Al2SiTe (I-42d), interstitial Si by HSE -> trap level E_t − E_v (+2/+1) 0.70 eV, trap depth E_c − E_t (+2/+1) 0.88 eV, trap level E_t − E_v (+1/0) 0.99 eV, trap depth E_c − E_t (+1/0) 0.59 eV
orthorhombic BaN8OSi6 (Imm2), point defect Vac_{N}, site 4c at 0.23 0 0.44 by HSE -> trap level E_t − E_v (−2/−3) 5.36 eV, trap depth E_c − E_t (−2/−3) 0.26 eV
foordite (Nb2O6Sn), point defect Vac_{O}, site 8f at 0.07 0.08 0.59 by DD-RSH-CAM (remark: further charges may be stable) -> trap level E_t − E_v (+2/+1) 1.83 eV, trap depth E_c − E_t (+2/+1) 1.00 eV, trap level E_t − E_v (+1/0) 2.22 eV, trap depth E_c − E_t (+1/0) 0.61 eV
c-BN, Vac_{B}-Be_{B} complex by PBE0 (remark: Be_B–v_B can rearrange into a lower defect) -> trap level E_t − E_v (0/−1) 1.35 eV, trap level E_t − E_v (−1/−2) 3.09 eV
Si-I, point defect Vac_{Si} by HSE -> trap level E_t − E_v (+2/+1) 0.09 eV, trap depth E_c − E_t (+2/+1) 1.05 eV, trap level E_t − E_v (+1/0) 0.15 eV, trap depth E_c − E_t (+1/0) 1.00 eV, trap level E_t − E_v (0/−1) 0.71 eV, trap depth E_c − E_t (0/−1) 0.43 eV
orthorhombic BaO6Te2 (Cmcm), point defect S_{O}, site 4c at 0 0.73 0.25 by HSE -> trap level E_t − E_v (+2/0) 1.12 eV, trap depth E_c − E_t (+2/0) 2.21 eV
tetragonal O4SiZr (I41/amd), point defect N_{O} by r²SCAN with HSE06 band edges -> trap level E_t − E_v (0/−1) 2.52 eV, trap depth E_c − E_t (0/−1) 3.93 eV
AlSnSbO6 (P-31c), N on O's site by HSE -> trap level E_t − E_v (0/−1) 2.90 eV, trap depth E_c − E_t (0/−1) 0.66 eV
delafossite AgAlO2 (R-3m), point defect Si_{Al} by HSE -> trap level E_t − E_v (+1/0) 2.73 eV, trap depth E_c − E_t (+1/0) 0.07 eV
baddeleyite (O2Zr), Vac_{Zr}-Nb_{Zr} complex by PBE0 (remark: the host may rearrange around Nb_Zr–v_Zr(+1); the host may rearrange around Nb_Zr–v_Zr(0)) -> trap level E_t − E_v (+1/0) 1.98 eV
rhombohedral Ag2Cd3P10 (R3m), point defect O_{P}, site 9b at 0.18 0.82 0.24 by r²SCAN with HSE06 band edges (remark: further charges may be stable) -> trap level E_t − E_v (+1/−1) 0.81 eV, trap depth E_c − E_t (+1/−1) 0.71 eV
orthorhombic KF·2H2O (Pmc21), point defect F_{i} by r²SCAN+rVV10 with HSE06 band edges -> trap level E_t − E_v (+1/0) 1.18 eV, trap depth E_c − E_t (+1/0) 6.09 eV, trap level E_t − E_v (0/−1) 2.19 eV, trap depth E_c − E_t (0/−1) 5.08 eV
monoclinic AlGePSr2 (P21/m), point defect Li_{Sr}, site 2e at 0.18 0.25 0.4 by r²SCAN+rVV10 with HSE06 band edges -> trap level E_t − E_v (0/−1) 0.01 eV, trap depth E_c − E_t (0/−1) 0.68 eV
cubic As4GeNa8 (Fd-3m), vanadium dopant on a Ge site by HSE -> trap level E_t − E_v (+1/0) 0.68 eV, trap depth E_c − E_t (+1/0) 0.02 eV
o-HfO2 (Pca21), point defect W_{Hf} by HSE (remark: some electrons of W_Hf(-4) may be the host's own) -> trap level E_t − E_v (−3/−4) 5.43 eV, trap depth E_c − E_t (−3/−4) 0.66 eV
triclinic AlK3P2 (P-1), point defect Ni_{Al}, site 2i at 0.35 0.22 0.57 by r²SCAN+rVV10 with HSE06 band edges (remark: further charges may be stable) -> trap level E_t − E_v (0/−1) 0.50 eV, trap depth E_c − E_t (0/−1) 0.91 eV
Mg2SeS (R-3m), N on Se's site by HSE (remark: further charges may be stable) -> trap level E_t − E_v (0/−1) 0.04 eV, trap depth E_c − E_t (0/−1) 2.85 eV
triclinic In2Se3TeZn (P1), point defect Ho_{In}, site 1a at 0.26 0.77 0.51 by r²SCAN+rVV10 with HSE06 band edges (remark: 4f levels left out) -> trap level E_t − E_v (+1/0) 0.20 eV, trap depth E_c − E_t (+1/0) 1.46 eV
rock salt MgSe (Fm-3m), point defect Fe_{Mg} by r²SCAN with HSE06 band edges -> trap level E_t − E_v (+1/0) 0.87 eV, trap depth E_c − E_t (+1/0) 1.78 eV, trap level E_t − E_v (0/−1) 2.62 eV, trap depth E_c − E_t (0/−1) 0.03 eV
tetragonal Ag2CdSe4Si (I-42m), point defect Vac_{Si} by HSE -> trap level E_t − E_v (−2/−3) 1.39 eV, trap depth E_c − E_t (−2/−3) 0.01 eV
cubic Cd7MgTe8 (F-43m), point defect Li_{Mg} by r²SCAN+rVV10 with HSE06 band edges -> trap level E_t − E_v (0/−1) 0.09 eV, trap depth E_c − E_t (0/−1) 1.67 eV
monoclinic N10Si7Sr (Pc), point defect Tb_{Sr} by r²SCAN with HSE06 band edges (remark: 4f levels left out) -> trap level E_t − E_v (−2/−3) 4.57 eV, trap depth E_c − E_t (−2/−3) 0.76 eV
fischesserite (Ag3AuSe2), point defect Au_{i} by r²SCAN with HSE06 band edges -> trap level E_t − E_v (+1/0) 0.88 eV, trap depth E_c − E_t (+1/0) 0.01 eV
monoclinic P3Sr (C2/m), point defect Ge_{P}, site 4i at 0.42 0 0.13 by HSE -> trap level E_t − E_v (0/−1) 0.04 eV, trap depth E_c − E_t (0/−1) 0.93 eV